Formula & Space group & System & Functional & Remark & Result \\
\hline
4H-SiC & P63mc & S on C's site next to Si on C's site, 4H polytype, charge +2, on the C site with 4 Si at 1.89 Å, atom: S with 4 Si at 2.16 to 2.21 Å, part of the defect & r2SCAN ΔSCF & such values missed their lab check, which had only other elements & core-level S 2p binding-energy shift (relative to S on C's site at charge +2) -0.09 eV; initial-state part of the S 2p shift (relative to S on C's site at charge +2) -0.04 eV; final-state (screening) part of the S 2p shift (relative to S on C's site at charge +2) -0.05 eV \\
the aqueous cleavage of the Si-O bond of SiF3-OZr(OH)3 (a cluster model of a silicate of Zr) by HF2⁻ & - & 3 further explicit waters, etchant at 1 mol/L, associative path & ωB97M-V/C-PCM//B3LYP-D4 & this method missed its lab check; the metal has fewer neighbors than in many solids, so may react far more easily than its film; the metal may hold too few waters; forms with a further bridge, which can be much lower, were left out & Gibbs energy barrier at 25 °C (largest rise from the reactants or any minimum reached first) 51.2 kJ/mol; log10 of the Eyring rate per bond in s⁻¹ (25 °C, 1 mol/L of etchant) 3.8 \\
intermediate of the gas-phase reaction Ru(C2H5)Cp(CO)2 + Si(OH)(OSiH3)3 → Ru(C2H5)(OH)(CO)2 + Si(OSiH3)3(cyclo[CHCHCHCHCH]) & - & singlet, with both the old and the new bonds; second reactant: a molecular model of a lone silanol; surface modeled: silica & ωB97X-D3(BJ) & - & entropy at 298 K and 1 bar relative to the separated reactants -252.4 J/(mol K); Ru-O distance (additional bond between the two reactants) 2.08 Å; Ru-O Mayer bond order (additional bond between the two reactants) 0.25; total Hirshfeld charge on the first reactant's atoms 0.22 e \\
amorphous In-Ga oxide (In:Ga = 1:5) & - & O atom (bonded to 1 In and 3 Ga; 2.82 Å from the defect) at an O vacancy (charge 0; the missing O was bonded to 3 Ga; nearest metals Ga at 1.5 Å, Ga at 2.0 Å, Ga at 2.1 Å, In at 3.5 Å and Ga at 3.7 Å) & HSE06 on r2SCAN geometries & such values missed their lab check; a learned potential made the glass & quadrupole coupling C_Q of ¹⁷O 4.46 MHz \\
a-SiO₂ with 4.1 OH/nm² & - & reaction O-H* + SiH(NMe2)3 → O-SiH(NMe2)2* + HNMe2 (first ligand exchange), lateral cell area of 1.45 nm² & RPBE//r2SCAN+rVV10 & r2SCAN+rVV10 missed its lab check on barriers; a higher saddle may lie on the way; a lower path may exist; one patch of a glass that a learned potential made; the saddle covers only a later part of the step; the saddle covers only part of the step & reverse barrier (from the adsorbed products) 1.01 eV \\
2H-MoS2 & P63/mmc & Cl on S's site next to interstitial H, 2H polytype, at the measured lattice, charge -1, Cs symmetry, local vibrational mode: the 3rd highest of 4 & r2SCAN & - & isotope shift of the harmonic wavenumber (D in place of the defect's H) -228.3 cm-1; harmonic H/D wavenumber ratio (D in place of the defect's H) 1.394 \\
the reaction HI* → H* + I* on Ru(0001) precovered with 1.3 dmpd per nm² & - & 1.59 nm² cell, dmpd: 2,4-dimethylpentadienyl & harmonic transition-state theory on rev-vdW-DF2 & this method missed its lab check on clean surfaces' barriers; the saddle is mainly another motion than the bond's breaking & log10 of the backward rate constant in s⁻¹ (300 °C, per site at unit coverages) -8.3 \\
amorphous In-Zn oxide (In:Zn = 1:5) & - & O atom (bonded to 4 Zn; 3.08 Å from the defect) at interstitial H (charge +1; as a hydroxyl; nearest metals Zn at 2.2 Å, Zn at 2.3 Å, Zn at 2.5 Å, Zn at 2.8 Å and Zn at 2.9 Å) & LAK on r2SCAN geometries & such values missed their lab check; a learned potential made the glass & quadrupole coupling C_Q of ¹⁷O 1.25 MHz \\
perovskite CaTiO₃ with 2 Ca replaced by Na and 2 Ti by Nb in a supercell of 8 formula units & - & one SQS supercell relaxed to zero stress, P1 symmetry, apc ≤ bpc ≤ cpc, monodomain, fixed-strain response at T = 0 K & r2SCAN+rVV10 with PBEsol's Born charges and ε∞ & this method missed its lab check; the perovskite cell's tilts and polarity may come from its cation order; the cell is polar, so this may be a frozen ferroelectric's response; r2SCAN+rVV10 overestimates undoped CaTiO3's permittivity & permittivity between fields of ±1 MV/cm (along a) 129; polarization induced by 1 MV/cm (along a, in the stiffer sense) 10.70 μC/cm²; energy density stored at 1 MV/cm (along a, in the stiffer sense) 4.53 J/cm³ \\
Mo₂C & Pbcn, No. 60 & C-site Os (Os_C) & r2SCAN & - & Bader charge of Os -1.05 e; magnetic moment of Os 0 μB; relaxation volume 14.8 Å³; shortest Os-Mo distance 2.29 Å \\
amorphous oxide of In and Ga in the atomic ratio 1:1 & - & O atom (bonded to 2 In and 2 Ga; 2.61 Å from the defect) at an O vacancy (charge 0; the missing O was bonded to 3 In and 1 Ga; nearest metals In at 1.6 Å, In at 2.0 Å, Ga at 2.4 Å, In at 2.4 Å and In at 3.7 Å) & HSE06 on r2SCAN geometries & such values missed their lab check; a learned potential made the glass & quadrupole coupling C_Q of ¹⁷O -3.89 MHz \\
reaction Rh(acac)(CO)2* → Rh(acac)(CO)* + CO* on Rh(211) precovered with 1.7 acac per nm² & - & 1.78 nm² cell, acac: acetylacetonate & harmonic transition-state theory on optB88-vdW//rev-vdW-DF2 & the same calculation in rev-vdW-DF2 missed its lab check on clean surfaces' barriers; any barrier to entering the layer is left out; may be too fast, as any rise to the separated fragments isn't counted & log10 of the reaction probability per collision from the gas (300 °C, if the layer doesn't block it) 0.0 \\